DFT results

PBEsol gives a thin film exposing the (10-10) face of BiInO₂ (about 9 Å thick (on the ordered crystal's own axes), with Sb for the outermost Bi) (remark: doubtful) a work function of 4.35 eV.
r²SCAN predicts that trigonal CoCu₂Ni [P3m1] has a longitudinal speed of sound in a polycrystal of 5.565 km/s, a transverse speed of sound in a polycrystal of 2.831 km/s and an elastic Debye temperature of 423.8 K.
PBEsol predicts that a (10-10)-oriented surface of hexagonal IrRu₅ [P-62m] (12.1 Å film) has a density of states within about 0.2 eV of the Fermi level of 1.291 states/eV per atom.
rev-vdW-DF2 gives a titanium substitutional on tin (TiSn) (site 1 of 2) in rhombohedral S₂Sn [R-3m] (1 in 12) (remark: doubtful: it includes the strain energy of another functional's geometry) a substitution energy of -2.02 eV.
LDA predicts that a neutral iron antisite on the tin site (FeSn) in cubic FeRuSnZr [F-43m] (32-atom cell, from the pure elements) (remark: doubtful: it includes the strain energy of another functional's geometry) has a defect formation energy of 2.48 eV.
PBEsol predicts that a neutral Na-on-Ca antisite in NaCaClBr2 [Cmcm] (30-atom cell) (remark: doubtful: the moment doesn't fit the electron count, so bands are partly filled on this k-mesh) has a net spin moment of the cell of 0.837 μB and a largest spin moment on one atom of 0.111 μB.
HSE06 predicts that a (11-20)-oriented surface of rhombohedral Ge₄S₂Se₃Sn [R3m] (5.9 Å film) (remark: doubtful: the cells may differ in a second way, such as a distortion that only some of them made, so their differences needn't come from the stated change) has a computed band gap of 0.84 eV.
r²SCAN predicts that a (111)-oriented surface of cubic Cu₃Si [Pm-3m] (8.3 Å film) has a mean distance to the nearest neighbour of 2.508 Å, a distance between the film's outermost nuclei of 6.361 Å and a shortest distance between two atoms of 2.487 Å.
optB88-vdW predicts that a neutral palladium antisite on the zirconium site (PdZr) (next to 5 Ge, 6 Pd and 4 Zr) in monoclinic GePdZr [P2₁/m] (36-atom cell) has a density of states within about 0.4 eV of the Fermi level of 0.406 states/eV per atom.
MACE-MPA-0 (machine-learned potential) gives Ni6SiGe [Fm-3m] a volume of 11.1 Å³ per atom.
B3PW91 gives tetragonal MgMn₅O₈ [I-4m2] (remark: not the ground state) a computed widest gap near the Fermi level of 2.405 eV, a computed gap between filled and empty levels of 2.405 eV and a largest spin moment on one atom of 4.495 μB.
PBEsol predicts that a (100)-oriented surface of tetragonal Al₂GaInP₄ [I-42m] (8.4 Å film) has an ionization potential of 5.37 eV.
HSE06 predicts that a (010)-oriented surface of orthorhombic Ir₅PtSc₆ [Cmmm] (13.3 Å film) has a work function of 3.99 eV.
r²SCAN gives tetragonal CoRuSc₄ [I422] a density of states within about 0.2 eV of the Fermi level of 0.925 states/eV per atom.
GAM gives orthorhombic BrF₃K₂Pd [Amm2] (remark: doubtful: it includes the strain energy of another functional's geometry) an energy of formation of -1.95 eV per atom.
HSE06 predicts that an atomically thin sheet of Br₂Zn has an electron affinity of 2.99 eV.
r2SCAN+D3(BJ) gives 2Ha-Se₂Ta a density of states within about 0.4 eV of the Fermi level of 0.629 states/eV per atom.
PET-OMat-S (machine-learned potential) gives trigonal Co₂Fe [P-3m1] a volume of 11.3 Å³ per atom.
BLYP gives tetragonal HfSbTi [P4/nmm] a density of states within about 0.4 eV of the Fermi level of 0.658 states/eV per atom.
PBEsol predicts that cubic InMgScZn [F-43m] has a lowest optical phonon at the zone centre (negative if imaginary) of 113.0 cm⁻¹.
r2SCAN+SOC gives a neutral Sr vacancy (next to 6 Te) in Sr4SbTe3 [Pm-3m] (32-atom cell, from the pure elements) a defect formation energy of 6.15 eV.
MS-PBEl gives Ca2Sc2AlZn7 [P21] (middle pair) (remark: doubtful: the average over energy may be far from the value at the Fermi level itself, and can even change the other way) a density of states within about 0.4 eV of the Fermi level of 0.507 states/eV per atom.
HISS predicts that a neutral nitrogen antisite on the sulfur site (NS) in hexagonal N₂SSc₄Sn [P-6m2] (32-atom cell) has a density of states within about 0.4 eV of the Fermi level of 0.270 states/eV per atom.
SOGGA predicts that a silver substitutional on cadmium (AgCd) in tetragonal Bi₂Cd [I4₁22] (1 in 8) has a density of states within about 0.4 eV of the Fermi level of 0.438 states/eV per atom.
HSE06 gives a neutral gallium antisite on the thallium site (GaTl) in trigonal F₆GaLiTl₂ [P-3m1] (30-atom cell, from the pure elements) (remark: doubtful: it includes the strain energy of another functional's geometry) a defect formation energy of 0.82 eV.
PBEsol gives a (11-20)-oriented surface of rhombohedral Au₄In₂Sb [R-3m] (7.2 Å film) a mean distance to the nearest neighbour of 2.701 Å, a distance between the film's outermost nuclei of 6.007 Å and a shortest distance between two atoms of 2.679 Å.
MACE-MPA-0 (machine-learned potential) predicts that tetragonal C₃N₄Nb₃Ti₄ [I4mm] has a shear modulus (Hill average) of 161.9 GPa, a Young's modulus (Hill average) of 407.6 GPa, an elastic constant C11 of 519.3 GPa, an elastic constant C12 of 237.5 GPa, an elastic constant C13 of 139.6 GPa and an elastic constant C33 of 479.4 GPa.
LDA predicts that a (001)-oriented surface of triclinic Al₈Ga₂V [P-1] (20.8 Å film) (remark: doubtful: it includes the strain energy of another functional's geometry) has a surface energy of 1.12 J/m².
r2SCAN+D3(BJ) gives InSb3S2Te4 [P1] an energy of formation of -0.23 eV per atom.
HSE06 predicts that a (100)-oriented surface of tetragonal CrLi₂NaO₄ [I-42m] (5.0 Å film) has a largest spin moment on one atom of 0.849 μB.
SCAN+rVV10 gives a neutral vacancy on the chlorine sublattice (VCl) in cubic AgCl₆Cs₂Fe [Fm-3m] (40-atom cell) (remark: not the ground state; doubtful: the run may have ended in a false, metastable or unconverged electronic or spin state) a largest spin moment on one atom of 3.925 μB.
PBEsol gives a (100)-oriented surface of orthorhombic AlMg₂Pd₅ [Pbam] (10.8 Å film) a computed band gap of 0.00 eV.